Relaxed structures from a DFT study of Si on C's site near the interface of SiO2 on the polar faces of 4H-SiC (model 3)

They can include metastable forms and reference structures, such as a clean host or a free molecule. Learned potentials proposed many of the starting structures, and made any amorphous part.

A periodic cell (C90H8O62Si120, charge +2), relaxed in r2SCAN:
280
Lattice="11.0972 0 0 -0.4268 11.089 0 -0.2774 0.1456 26.3739" pbc="T T T"
C 8.052 0.87 0.527
C 3.283 7.504 0.542
C 5.458 9.665 0.539
C 7.129 3.779 0.643
C 4.116 4.515 0.593
C 0.049 0.081 0.717
C 5.026 1.549 0.678
C 1.966 2.207 0.736
C 10.144 3.046 0.696
C 1.156 5.249 0.721
C 6.318 6.73 0.73
C 8.564 8.984 0.677
C 9.306 5.989 0.759
C 0.347 8.192 0.781
C 2.413 10.431 0.82
Si 7.175 10.22 1
Si 9.786 1.295 1.219
Si 3.717 2.779 1.221
Si 2.866 5.763 1.237
Si 5.011 7.96 1.239
Si 4.186 10.907 1.233
Si 6.737 2.049 1.256
Si 0.735 3.53 1.312
Si 8.848 4.261 1.281
Si 5.844 5 1.27
Si 8.032 7.221 1.299
Si 2.044 8.67 1.348
Si -0.102 6.48 1.35
Si 10.247 9.478 1.374
Si 1.625 0.569 1.598
C 9.792 1.349 3.173
C 6.737 2.066 3.169
C 3.729 2.776 3.157
C 0.768 3.535 3.21
C 8.87 4.242 3.188
C 5.862 5.001 3.173
C 2.871 5.733 3.159
C -0.094 6.477 3.24
C 8.044 7.192 3.202
C 4.964 7.901 3.165
C 2.065 8.668 3.244
Si 7.215 10.144 3.158
C 4.13 10.9 3.173
C 10.244 9.426 3.263
C 1.611 0.561 3.394
Si 8.46 2.526 3.835
Si 5.425 3.3 3.814
Si 2.46 4.024 3.822
Si 7.588 5.453 3.827
Si 4.546 6.201 3.819
Si 6.116 0.48 3.926
Si 3.314 1.078 3.884
Si 0.344 1.854 3.897
Si 10.574 4.756 3.851
Si 1.613 6.954 3.865
Si 9.737 7.713 3.883
Si 6.634 8.203 3.939
Si 3.747 9.167 3.863
Si 0.818 9.892 3.94
Si 9.127 10.759 3.964
C 8.453 2.516 5.734
C 5.454 3.266 5.711
C 2.473 4.008 5.728
C 10.583 4.749 5.747
C 7.59 5.476 5.724
C 4.589 6.218 5.721
C 6.29 0.321 5.768
C 3.337 1.052 5.767
C 0.338 1.805 5.78
C 1.62 6.957 5.76
C 9.727 7.708 5.774
C 6.717 8.389 5.795
C 3.755 9.174 5.759
C 0.783 9.907 5.814
C 8.926 10.671 5.821
Si 1.62 0.56 6.416
Si 9.742 1.309 6.422
Si 6.743 2.049 6.376
Si 3.751 2.782 6.378
Si 0.771 3.527 6.395
Si 8.883 4.25 6.366
Si 5.877 4.994 6.356
Si 2.893 5.725 6.386
Si -0.084 6.471 6.397
Si 8.032 7.187 6.401
Si 5.008 7.924 6.411
Si 2.054 8.668 6.423
Si 10.178 9.414 6.448
Si 7.182 10.145 6.37
Si 4.162 10.891 6.412
C 6.732 2.026 8.244
C 8.883 4.254 8.243
C 5.872 4.99 8.238
C 1.614 0.56 8.304
C 9.731 1.295 8.282
C 3.744 2.777 8.254
C 0.772 3.52 8.28
C 2.891 5.728 8.272
C -0.08 6.479 8.286
C 8.027 7.201 8.271
C 5.01 7.931 8.283
C 2.044 8.677 8.307
C 10.162 9.42 8.324
C 7.167 10.143 8.254
C 4.168 10.894 8.278
Si 8.022 0.786 8.881
Si 5.011 1.541 8.889
Si 2.05 2.287 8.935
Si 10.16 3.013 8.901
Si 7.169 3.762 8.854
Si 4.162 4.493 8.903
Si 1.191 5.242 8.931
Si 9.316 5.98 8.906
Si 6.318 6.712 8.892
Si 3.311 7.438 8.949
Si 8.458 8.915 8.942
Si 5.454 9.656 8.903
Si 2.461 10.401 8.938
Si -0.095 0.062 8.956
Si 0.343 8.194 8.972
C 8.008 0.77 10.747
C 7.168 3.758 10.71
C 4.999 1.537 10.765
C 2.051 2.292 10.837
C 10.155 2.998 10.771
C 4.151 4.492 10.791
C 1.182 5.245 10.824
C 9.326 5.985 10.783
C 6.324 6.716 10.761
C 3.301 7.435 10.848
C 8.462 8.907 10.846
C 5.449 9.651 10.78
C 2.457 10.408 10.822
C -0.108 0.068 10.857
C 0.343 8.211 10.883
Si 6.725 2.025 11.304
Si 8.883 4.25 11.337
Si 5.877 4.988 11.33
Si 0.745 3.522 11.436
Si 5.026 7.921 11.414
Si 7.158 10.139 11.409
Si 4.173 10.893 11.409
Si 1.611 0.566 11.463
Si 9.671 1.297 11.452
Si 3.765 2.784 11.49
Si 2.875 5.705 11.5
Si -0.08 6.481 11.492
Si 8.028 7.161 11.463
Si 2.054 8.701 11.52
Si 10.154 9.441 11.542
C 6.722 1.999 13.11
C 5.862 4.988 13.14
C 8.91 4.257 13.152
C 1.61 0.594 13.337
C 0.715 3.523 13.308
C 5.032 7.883 13.28
C 7.144 10.11 13.274
C 4.19 10.883 13.283
C 9.617 1.303 13.369
C 2.869 5.679 13.447
C -0.057 6.491 13.403
C 8.034 7.112 13.382
C 2.085 8.727 13.444
C 3.798 2.785 13.461
C 10.158 9.465 13.496
Si 6.32 0.331 13.784
Si 3.364 1.029 13.938
Si 0.243 1.802 13.868
Si 8.284 2.659 13.888
Si 5.651 3.304 13.916
Si 10.516 4.763 13.913
Si 7.538 5.268 13.91
Si 4.635 6.142 13.886
Si 6.742 8.354 13.87
Si 9.72 7.688 14.045
Si 3.857 9.164 13.989
Si 8.777 10.665 14.024
Si 2.392 3.92 14.067
Si 1.657 7.002 14.059
Si 0.81 10 14.093
C 7.164 3.732 15.131
O 6.42 0.533 15.394
O 0.093 1.876 15.476
O 10.201 4.82 15.533
O 4.851 5.931 15.489
H 9.705 7.657 15.526
O 6.702 8.247 15.49
O 3.427 0.847 15.555
O 4.226 9.139 15.614
O 8.445 10.68 15.649
O 2.054 3.642 15.692
O 1.788 7.206 15.686
O 1.015 10.252 15.73
H 7.168 3.724 16.216
Si 1.018 2.654 16.549
Si 5.544 8.733 16.522
Si 7.087 11.096 16.463
Si 2.404 0.174 16.616
Si 10.507 4.883 17.123
Si 4.702 6.026 17.091
Si 1.864 6.758 17.245
O 6.294 9.942 17.299
O 7.852 1.232 17.431
O 1.712 1.453 17.356
O 0.009 3.437 17.537
O 0.575 5.89 17.496
O 3.166 5.856 17.501
O 5.205 7.514 17.523
O 5.502 4.825 17.791
O 2.732 10.534 17.823
O 9.31 5.485 18.032
O 1.833 7.861 18.422
Si 7.57 1.647 18.944
O 7.028 3.163 19.049
Si 5.711 4.087 19.214
Si 9.617 6.286 19.439
O 10.495 7.665 19.4
Si 2.57 10.536 19.436
O 4.45 3.17 19.649
O 6.504 0.651 19.671
O 8.988 1.527 19.714
Si 0.894 8.232 19.705
O 1.138 9.841 19.829
O 3.813 9.61 19.922
O 8.166 6.693 19.992
O 3.066 0.932 20.088
O 5.96 5.229 20.325
O 10.418 5.214 20.373
O 5.874 7.889 20.453
Si 6.752 6.57 20.744
Si 3.854 2.168 20.785
Si 4.763 8.917 21.021
O 1.335 7.626 21.156
Si 6.28 0.567 21.287
Si 9.069 1.639 21.312
O 5.056 1.54 21.682
O 9.393 3.147 21.719
O 2.929 3.014 21.801
Si 10.328 4.45 21.79
O 5.556 10.135 21.766
O 10.198 0.67 21.934
O 7.644 1.15 21.95
O 3.818 8.066 22.012
O 2.752 5.664 22.065
O 7.07 6.421 22.33
Si 2.453 7.245 22.256
O 0.66 4.09 22.429
Si 2.257 4.227 22.616
O 9.565 5.42 22.809
O 8.82 9.644 23.158
Si 8.206 6.005 23.381
Si 9.561 11.068 23.362
O 2.016 7.562 23.832
O -0.086 11.055 24.077
O 2.642 4.212 24.217
O 8.723 7.289 24.187
Si 8.15 8.753 24.321
O 9.052 0.8 24.393
O 7.253 2.545 24.526
O 7.602 5.087 24.544
O 6.545 8.725 24.508
O 5.206 4.021 24.618
O 3.985 9.082 24.553
O 5.93 11.195 24.599
O 4.108 6.387 24.74
Si 7.608 1.081 25.04
Si 3.188 7.719 24.982
Si 3.883 4.808 25.083
Si 5.37 9.725 25.057
Si 6.72 3.91 25.153
Si 0.845 0.411 25.527
O 1.394 1.981 25.697
O 8.772 9.323 25.703
O 1.761 10.557 25.773
H 4.744 1.683 25.952
H 9.907 3.223 25.971
H 0.818 5.392 25.995
H 9.07 6.158 26.042
H 6.073 6.869 26.008
H 0.068 8.344 26.057

A periodic cell (C90H8O62Si120, charge +2), relaxed in r2SCAN:
280
Lattice="11.0972 0 0 -0.4268 11.089 0 -0.2774 0.1456 26.3739" pbc="T T T"
C 8.046 0.935 0.479
C 3.278 7.527 0.535
C 5.424 9.704 0.542
C 0.034 0.134 0.642
C 7.117 3.818 0.645
C 4.103 4.53 0.607
Si 10.062 9.482 0.621
C 5.011 1.572 0.678
C 10.128 3.09 0.712
C 1.132 5.28 0.744
C 1.958 2.231 0.758
C 9.254 6.072 0.82
C 6.317 6.765 0.786
C 0.315 8.199 0.757
Si 7.108 10.324 0.843
C 2.388 10.448 0.788
Si 9.786 1.325 1.209
Si 6.722 2.092 1.247
Si 3.708 2.794 1.246
Si 2.855 5.778 1.245
Si 4.151 10.934 1.229
Si 0.728 3.552 1.33
Si 8.829 4.302 1.308
Si 5.833 5.02 1.298
Si 5.001 7.976 1.257
Si 2.016 8.691 1.33
Si -0.131 6.506 1.387
C 8.344 9.13 1.361
Si 7.98 7.252 1.496
Si 1.597 0.563 1.574
Si 7.449 9.93 3.025
C 6.75 2.047 3.149
C 9.804 1.316 3.173
C 3.731 2.763 3.166
C 0.773 3.523 3.223
C 8.872 4.203 3.208
C 5.856 4.969 3.196
C 2.874 5.726 3.166
C 4.982 7.891 3.18
C 2.085 8.652 3.223
C 4.159 10.878 3.151
C -0.098 6.46 3.269
C 8.029 7.063 3.348
C 1.623 0.547 3.375
C 10.247 9.378 3.642
Si 6.233 0.384 3.786
Si 8.472 2.495 3.831
Si 5.436 3.259 3.815
Si 2.469 4.008 3.83
Si 4.556 6.179 3.831
Si 3.346 1.054 3.869
Si 0.359 1.836 3.896
Si 10.575 4.727 3.87
Si 7.584 5.369 3.891
Si 1.617 6.937 3.872
Si 3.771 9.146 3.853
Si 0.882 9.879 3.908
Si 9.721 7.623 3.972
Si 6.66 8.142 3.986
Si 9.16 10.777 4.052
C 6.324 0.257 5.682
C 8.456 2.485 5.732
C 5.453 3.223 5.712
C 2.471 3.982 5.733
C 4.59 6.187 5.733
C 3.751 9.144 5.749
C 3.338 1.02 5.753
C 0.332 1.776 5.781
C 10.578 4.719 5.764
C 7.579 5.418 5.776
C 1.616 6.929 5.766
C 6.715 8.362 5.827
C 0.77 9.877 5.818
C 9.717 7.658 5.855
C 8.899 10.647 5.884
Si 6.743 1.997 6.347
Si 1.621 0.546 6.409
Si 9.734 1.299 6.443
Si 3.749 2.75 6.375
Si 0.77 3.502 6.403
Si 8.876 4.211 6.391
Si 5.865 4.946 6.377
Si 2.893 5.695 6.393
Si -0.078 6.428 6.429
Si 8.006 7.136 6.438
Si 4.999 7.894 6.421
Si 2.058 8.63 6.419
Si 7.161 10.113 6.388
Si 4.178 10.862 6.374
Si 10.164 9.38 6.471
C 6.727 1.986 8.225
C 1.608 0.527 8.299
C 9.726 1.266 8.297
C 3.737 2.746 8.251
C 0.766 3.489 8.287
C 8.88 4.218 8.262
C 5.86 4.954 8.253
C 2.884 5.698 8.278
C -0.084 6.445 8.307
C 8.016 7.165 8.3
C 5.001 7.901 8.29
C 2.035 8.651 8.303
C 10.155 9.392 8.34
C 7.157 10.113 8.268
C 4.172 10.866 8.253
Si 8.011 0.755 8.887
Si 5.008 1.51 8.881
Si 2.046 2.26 8.936
Si 10.155 2.986 8.916
Si 7.159 3.723 8.855
Si 4.153 4.461 8.911
Si 1.188 5.21 8.944
Si 9.306 5.946 8.924
Si 6.303 6.679 8.906
Si 5.444 9.629 8.906
Si 2.462 10.377 8.926
Si 3.304 7.408 8.952
Si 0.336 8.165 8.983
Si 8.446 8.886 8.954
Si 10.569 11.122 8.964
C 7.159 3.728 10.713
C 8.001 0.745 10.75
C 4.993 1.511 10.759
C 2.043 2.265 10.838
C 10.148 2.971 10.784
C 4.141 4.465 10.796
C 1.174 5.218 10.834
C 9.317 5.957 10.798
C 6.312 6.689 10.773
C 3.291 7.41 10.85
C 5.438 9.627 10.781
C 2.45 10.383 10.813
C 0.334 8.185 10.892
C 8.452 8.881 10.855
C 10.555 11.132 10.863
Si 6.717 1.997 11.305
Si 8.875 4.221 11.346
Si 5.869 4.958 11.334
Si 0.738 3.493 11.444
Si 5.017 7.897 11.418
Si 7.149 10.114 11.411
Si 4.163 10.868 11.404
Si 1.603 0.538 11.463
Si 9.663 1.271 11.458
Si 3.758 2.756 11.488
Si 2.868 5.679 11.505
Si -0.089 6.453 11.501
Si 8.019 7.133 11.472
Si 2.046 8.678 11.52
Si 10.145 9.415 11.549
C 6.709 1.977 13.111
C 5.851 4.967 13.145
C 8.899 4.234 13.162
C 1.599 0.573 13.339
C 0.705 3.502 13.315
C 5.02 7.865 13.283
C 7.132 10.09 13.275
C 4.174 10.863 13.275
C 9.607 1.282 13.375
C -0.068 6.469 13.412
C 8.021 7.092 13.392
C 2.073 8.708 13.443
C 3.787 2.765 13.457
C 2.859 5.66 13.451
C 10.146 9.444 13.505
Si 6.304 0.307 13.774
Si 3.354 1.009 13.931
Si 0.233 1.781 13.872
Si 8.273 2.632 13.89
Si 5.639 3.278 13.915
Si 10.506 4.742 13.923
Si 7.527 5.244 13.914
Si 4.625 6.122 13.887
Si 6.73 8.335 13.873
Si 3.844 9.145 13.985
Si 8.764 10.646 14.027
Si 2.385 3.899 14.066
Si 1.647 6.983 14.061
Si 9.709 7.666 14.051
Si 0.801 9.979 14.095
C 7.15 3.705 15.134
O 6.382 0.501 15.384
O 3.418 0.84 15.549
O 0.081 1.868 15.482
O 10.198 4.81 15.549
O 4.84 5.921 15.492
H 9.694 7.636 15.532
O 6.687 8.24 15.494
O 4.208 9.128 15.613
O 2.05 3.629 15.694
O 1.78 7.196 15.688
O 1.013 10.236 15.733
O 8.422 10.678 15.653
H 7.153 3.699 16.219
Si 1.012 2.645 16.55
Si 5.527 8.729 16.521
Si 7.055 11.088 16.454
Si 2.399 0.166 16.61
Si 10.51 4.881 17.137
Si 4.688 6.026 17.092
Si 1.859 6.763 17.25
O 6.275 9.936 17.304
O 7.781 1.252 17.401
O 1.702 1.44 17.355
O 0.02 3.437 17.549
O 0.567 5.902 17.512
O 3.154 5.851 17.508
O 5.185 7.513 17.525
O 5.494 4.836 17.802
O 2.744 10.546 17.82
O 9.323 5.474 18.07
O 1.841 7.874 18.423
Si 7.518 1.652 18.918
O 7.001 3.173 19.065
Si 5.702 4.119 19.233
Si 9.621 6.335 19.443
O 10.498 7.712 19.379
Si 2.562 10.575 19.429
O 6.454 0.664 19.66
O 8.95 1.51 19.656
O 4.431 3.225 19.689
Si 0.898 8.268 19.695
O 1.13 9.878 19.811
O 3.797 9.656 19.942
O 8.162 6.756 19.962
O 3.05 0.974 20.078
O 5.975 5.272 20.33
O 5.873 7.943 20.412
O 10.416 5.334 20.453
Si 6.755 6.63 20.72
Si 3.83 2.201 20.799
Si 4.762 8.947 21.012
Si 9.043 1.687 21.243
O 1.339 7.682 21.159
Si 6.258 0.593 21.278
O 9.343 3.208 21.599
O 5.032 1.56 21.691
O 2.889 3.029 21.821
Si 10.284 4.487 21.814
O 5.55 10.161 21.78
O 10.215 0.785 21.874
O 7.631 1.189 21.915
O 3.84 8.056 21.99
O 2.704 5.679 22.064
Si 2.457 7.27 22.246
O 7.074 6.524 22.311
O 0.611 4.104 22.461
Si 2.213 4.245 22.628
O 9.475 5.345 22.9
O 8.903 9.701 22.993
Si 9.594 11.144 23.279
Si 8.158 6.077 23.399
O 2.069 7.602 23.835
O 0.374 0.147 23.999
O 2.614 4.241 24.225
O 8.769 7.351 24.154
O 9.011 0.784 24.326
Si 8.383 8.875 24.283
O 7.355 2.67 24.5
O 4.138 9.021 24.524
O 6.287 0.231 24.59
O 5.169 3.95 24.646
O 7.443 5.26 24.581
O 4.143 6.362 24.749
O 6.802 8.969 24.672
Si 7.599 1.168 24.973
Si 3.25 7.711 24.977
Si 5.44 9.793 25.042
Si 3.87 4.791 25.097
Si 6.699 3.975 25.16
Si 0.885 0.52 25.465
O 9.299 9.453 25.455
O 1.436 2.066 25.693
O 1.752 10.602 25.731
H 4.715 1.714 25.953
H 9.898 3.263 25.987
H 0.785 5.422 26.019
H 8.975 6.271 26.102
H 6.165 6.905 26.072
H 0.188 8.156 26.053

A periodic cell (C90H8O62Si120, charge +3, net moment 1 μB), relaxed in r2SCAN:
280
Lattice="11.0972 0 0 -0.4268 11.089 0 -0.2774 0.1456 26.3739" pbc="T T T"
C 8.053 0.868 0.522
C 3.281 7.504 0.541
C 5.456 9.662 0.534
C 7.131 3.779 0.638
C 4.118 4.515 0.588
C 0.05 0.082 0.713
C 5.026 1.548 0.671
C 1.967 2.206 0.729
C 10.144 3.046 0.692
C 1.156 5.249 0.716
C 6.316 6.729 0.725
C 8.567 8.982 0.673
C 9.306 5.989 0.757
C 0.346 8.193 0.776
C 2.412 10.432 0.815
Si 7.164 10.227 0.994
Si 9.786 1.295 1.213
Si 6.738 2.049 1.245
Si 3.718 2.78 1.213
Si 2.866 5.763 1.231
Si 5.008 7.958 1.234
Si 4.186 10.907 1.224
Si 0.734 3.531 1.307
Si 8.847 4.261 1.276
Si 5.844 4.998 1.263
Si -0.102 6.48 1.346
Si 8.027 7.218 1.292
Si 2.043 8.67 1.344
Si 10.249 9.481 1.371
Si 1.624 0.569 1.594
C 9.796 1.351 3.171
C 6.745 2.054 3.163
C 3.732 2.774 3.152
C 0.771 3.534 3.207
C 8.871 4.246 3.184
C 5.865 4.998 3.169
C 2.871 5.732 3.156
C -0.094 6.478 3.237
C 8.043 7.204 3.196
C 4.963 7.898 3.162
C 2.063 8.667 3.241
Si 7.229 10.132 3.151
C 4.139 10.894 3.168
C 10.242 9.427 3.26
C 1.615 0.56 3.391
Si 8.464 2.528 3.834
Si 5.425 3.298 3.812
Si 2.461 4.024 3.819
Si 10.576 4.757 3.848
Si 7.586 5.455 3.824
Si 4.544 6.197 3.817
Si 6.109 0.484 3.926
Si 3.316 1.08 3.882
Si 0.348 1.856 3.895
Si 1.612 6.953 3.863
Si 9.738 7.715 3.881
Si 6.623 8.2 3.946
Si 3.744 9.162 3.862
Si 0.819 9.893 3.939
Si 9.132 10.766 3.967
C 8.455 2.517 5.733
C 5.456 3.264 5.709
C 2.475 4.007 5.726
C 10.585 4.749 5.746
C 7.591 5.477 5.722
C 4.59 6.217 5.72
C 6.293 0.317 5.762
C 3.34 1.051 5.765
C 0.34 1.804 5.779
C 1.621 6.956 5.758
C 9.727 7.709 5.773
C 6.716 8.389 5.798
C 3.755 9.172 5.757
C 0.783 9.907 5.813
C 8.927 10.672 5.822
Si 1.621 0.56 6.413
Si 9.744 1.311 6.42
Si 6.747 2.05 6.372
Si 3.752 2.781 6.375
Si 0.773 3.527 6.392
Si 8.885 4.251 6.362
Si 5.878 4.993 6.353
Si 2.893 5.724 6.383
Si -0.083 6.471 6.394
Si 8.033 7.187 6.4
Si 5.006 7.922 6.411
Si 2.053 8.666 6.42
Si 10.179 9.413 6.447
Si 7.185 10.143 6.37
Si 4.162 10.887 6.409
C 6.734 2.024 8.242
C 8.884 4.253 8.243
C 5.874 4.989 8.238
C 1.616 0.558 8.303
C 9.732 1.294 8.282
C 3.746 2.776 8.253
C 0.773 3.519 8.28
C 2.893 5.727 8.271
C -0.079 6.478 8.285
C 8.029 7.199 8.271
C 5.011 7.929 8.283
C 2.045 8.675 8.306
C 10.163 9.419 8.324
C 7.168 10.142 8.254
C 4.171 10.892 8.277
Si 7.171 3.76 8.849
Si 8.023 0.784 8.878
Si 5.013 1.539 8.885
Si 2.052 2.286 8.932
Si 10.162 3.013 8.897
Si 4.164 4.491 8.9
Si 1.193 5.242 8.928
Si 9.318 5.979 8.903
Si 6.32 6.711 8.889
Si 3.312 7.436 8.947
Si 8.459 8.914 8.939
Si 5.455 9.655 8.9
Si 2.463 10.4 8.934
Si -0.093 0.061 8.953
Si 0.344 8.193 8.97
C 8.008 0.769 10.745
C 7.168 3.758 10.709
C 4.998 1.537 10.765
C 2.051 2.293 10.837
C 10.155 2.997 10.771
C 4.151 4.493 10.791
C 1.182 5.246 10.824
C 9.327 5.986 10.784
C 6.324 6.716 10.761
C 3.3 7.435 10.848
C 8.462 8.906 10.847
C 5.448 9.65 10.779
C 2.457 10.409 10.822
C -0.108 0.068 10.856
C 0.343 8.212 10.883
Si 6.724 2.027 11.304
Si 8.88 4.254 11.335
Si 5.876 4.99 11.33
Si 0.743 3.524 11.438
Si 5.023 7.922 11.415
Si 7.155 10.14 11.41
Si 4.171 10.895 11.41
Si 1.609 0.567 11.464
Si 9.668 1.298 11.452
Si 3.765 2.787 11.492
Si 2.874 5.707 11.502
Si -0.081 6.483 11.495
Si 8.026 7.163 11.463
Si 2.052 8.703 11.521
Si 10.152 9.442 11.544
C 6.722 1.997 13.11
C 5.866 4.987 13.141
C 8.913 4.252 13.151
C 1.611 0.595 13.338
C 0.715 3.522 13.308
C 5.033 7.879 13.28
C 7.145 10.105 13.275
C 4.192 10.882 13.283
C 9.617 1.299 13.368
C 2.87 5.677 13.449
C -0.054 6.49 13.407
C 8.038 7.107 13.384
C 2.087 8.728 13.442
C 3.801 2.784 13.462
C 10.16 9.464 13.496
Si 6.318 0.331 13.793
Si 3.361 1.029 13.947
Si 0.241 1.805 13.876
Si 8.277 2.666 13.9
Si 5.649 3.306 13.924
Si 10.514 4.766 13.924
Si 7.535 5.269 13.922
Si 4.633 6.141 13.897
Si 6.738 8.353 13.879
Si 3.856 9.165 13.996
Si 8.773 10.665 14.033
Si 2.39 3.922 14.077
Si 1.658 7.007 14.068
Si 9.719 7.691 14.056
Si 0.809 10.003 14.101
C 7.162 3.737 15.138
O 6.428 0.539 15.398
O 0.088 1.88 15.48
O 10.186 4.814 15.535
O 4.855 5.926 15.494
H 9.704 7.659 15.535
O 6.7 8.242 15.495
O 3.427 0.844 15.559
O 4.23 9.143 15.614
O 2.051 3.64 15.694
O 1.798 7.217 15.688
O 1.014 10.254 15.732
O 8.444 10.678 15.653
H 7.165 3.729 16.223
Si 5.543 8.733 16.531
Si 7.09 11.099 16.476
Si 2.404 0.172 16.626
Si 1.013 2.655 16.558
Si 10.498 4.886 17.128
Si 4.699 6.023 17.101
Si 1.863 6.761 17.249
O 6.293 9.943 17.302
O 7.862 1.234 17.438
O 1.71 1.453 17.358
O 0.005 3.441 17.54
O 3.16 5.85 17.495
O 0.566 5.898 17.472
O 5.196 7.514 17.525
O 5.501 4.828 17.799
O 2.731 10.53 17.827
O 9.302 5.489 18.032
O 1.831 7.858 18.427
Si 7.575 1.653 18.953
O 7.026 3.167 19.045
Si 5.709 4.086 19.224
Si 9.612 6.283 19.445
O 10.493 7.66 19.4
Si 2.57 10.532 19.444
O 4.448 3.167 19.65
O 6.513 0.65 19.674
O 8.993 1.549 19.723
Si 0.889 8.229 19.711
O 1.137 9.838 19.832
O 3.814 9.607 19.924
O 8.163 6.688 20.001
O 3.064 0.93 20.089
O 5.958 5.225 20.338
O 10.416 5.2 20.363
O 5.87 7.884 20.459
Si 3.854 2.164 20.788
Si 6.749 6.567 20.754
Si 4.761 8.915 21.027
O 1.33 7.62 21.158
Si 6.283 0.565 21.289
Si 9.068 1.651 21.322
O 5.058 1.537 21.682
O 9.385 3.157 21.746
O 2.93 3.01 21.805
Si 10.331 4.454 21.79
O 5.558 10.133 21.77
O 10.199 0.677 21.935
O 7.646 1.149 21.956
O 3.812 8.069 22.018
O 2.756 5.662 22.067
O 7.072 6.425 22.342
Si 2.45 7.242 22.256
O 0.661 4.09 22.43
Si 2.259 4.225 22.614
O 9.583 5.453 22.796
O 8.814 9.644 23.157
Si 8.219 6.009 23.382
Si 9.561 11.067 23.356
O 2.009 7.558 23.833
O -0.086 11.046 24.075
O 2.645 4.211 24.217
O 8.719 7.29 24.208
Si 8.14 8.754 24.315
O 9.057 0.797 24.396
O 7.246 2.539 24.522
O 7.634 5.072 24.541
O 6.536 8.72 24.503
O 5.215 4.037 24.612
O 3.973 9.089 24.554
O 5.93 11.192 24.597
O 4.109 6.393 24.742
Si 7.609 1.078 25.03
Si 3.182 7.72 24.975
Si 5.363 9.724 25.047
Si 6.728 3.912 25.143
Si 3.886 4.813 25.074
Si 0.845 0.41 25.519
O 1.397 1.98 25.695
O 8.752 9.337 25.704
O 1.763 10.559 25.772
H 4.743 1.683 25.945
H 9.908 3.223 25.967
H 0.818 5.393 25.991
H 9.069 6.159 26.039
H 6.07 6.867 26.003
H 0.065 8.347 26.052
